First-principles data

Crystal & System & Theory & Remark & Infrared intensity (per cell, field normal to the surface) [km/mol] \\
\hline
Q³ α-cristobalite SiO2(101) surface (4.9 SiOH nm⁻²) & band of the symmetric Si-C stretch of CH3 bonded to Si (mixed with the symmetric Si-O stretch of O bonded to two Si; one mode per cell) at the reacting site before the step O-SiMe3* + Si2Cl6 → O-Si(SiCl3)Cl2* + SiMe3Cl (earlier: SiMe3(NMe2) binds at O-H and loses NMe2 as HNMe2; SiCl3 = trichlorosilyl), 1.6 nm² cell & r2SCAN+rVV10 & not checked against measurements; less sure, as it couples to atoms that were held & 5.7 \\
otherwise H-passivated (110) surface of Si & band of the bend of SiH bonded to three Si (4 modes per cell) at the reacting site after the step Cl* + H* → HCl(g) (at two bonded surface atoms (Si-Cl and Si-H)), 1.3 nm² cell & DFT (PBEsol) & not checked against measurements; the product may have lower forms & 1.7 \\